Computed values

* Pd8Ga2P (C2/m): r2SCAN volume 15 Å³/atom
* CaAg2In (Fm-3m), (110) face: r2SCAN surface energy 0.7 J/m2
* TiNbIr2 (P4/mmm), (103) face: r2SCAN work function 4.0 eV
* ZrTiPd (Amm2): r²SCAN+rVV10 bulk modulus 138 GPa
* Nb2PtTe6 (P-31m), (10-12) face: r²SCAN+rVV10 (remark: perhaps lowered by a distortion) surface energy 0.2 J/m2
* Mn5Si2 (P4_12_12): r2SCAN density 6.14 g/cm³, energy above competing phases 74 meV/atom, cohesive energy 3.88 eV/atom, states at Fermi level 0.62 per eV per atom; vs experiment: density = 6.353 g/cm³ (low-temperature, Mn5Si2 type)
* ZrBeB (P6_3/mmc), (10-12) face: r2SCAN work function 4.0 eV
* CrSeCl (Pmmn), (001) face: r²SCAN+rVV10 ionization energy 6.5 eV
* chalcopyrite silver indium telluride: QSGW with the vertex band gap by QSGW with the vertex 1.21 eV, least direct gap by QSGW with the vertex 1.21 eV; vs experiment: band gap = 0.96 eV (chalcopyrite), smallest direct gap = 1.12 eV (300 K, absorption)
* SnGe2O6 (C2/c), lithium interstitial (Li_{i}): a hydrogen-like model (on r²SCAN's band mass) (remark: a hydrogen-like estimate) defect's donor level, below the conduction-band bottom 0.08 eV, defect's deepest level, from the nearer band edge 0.08 eV
* Cu16Cd7CoSn8Te16S16 (Fmm2): r²SCAN+rVV10 formation energy -0.3 eV/atom
* Rb8KNa15Sb8Se32 (I-4): HSEsol volume 32 Å³/atom
* Mn2As3O6Br (P2/c): r²SCAN+U+rVV10 shear modulus 16 GPa, Young's modulus 41 GPa
* Gd3GaN (Pm-3m): r2SCAN volume 22 Å³/atom
* La31Bi (Pm-3m), compare: elements: RPBE volume in RPBE 38.22 Å³ per atom, formation energy in RPBE -0.041 eV per atom
* TaNb2C2 (R-3m), (0001) surface, sites: 2: RPA, on RPBE's structures adsorption energy of CO in the RPA -2.28 eV
* Ag16Hg8Ge7RuS32 (P1): r2SCAN shear modulus 15 GPa, Young's modulus 42 GPa
* Cu14ZnIn (P4/mmm): r2SCAN volume 12 Å³/atom
* Sb4Te3 (R-3m): r²SCAN+rVV10 surface energy of the lowest termination of the easiest face 0.14 J/m², work function of the lowest termination of the easiest face 4.47 eV
* HgP (C2/m): r²SCAN+rVV10 density 8.13 g/cm³, energy above competing phases 84 meV/atom, cohesive energy 2.06 eV/atom
* Ba2IrO5 (Pnma): r2SCAN elongation of the equilibrium shape 1.64, flatness of the equilibrium shape 1.247, share of the equilibrium shape on its main form of face 38 %, mean surface energy of the equilibrium shape 0.65 J/m², formation energy of a 5 nm particle -1.983 eV per atom, sphericity of the equilibrium shape 0.88
* K3W2N5 (I4_1), (100) face: r2SCAN (remark: may be polar) surface energy 0.9 J/m2
* PbZn26O27 (F-43m): HSE06 net magnetic moment 0.0 μB/atom
* MnCd4In8Sn3As16 (I-4m2): r²SCAN+rVV10 shear modulus 21 GPa, Young's modulus 56 GPa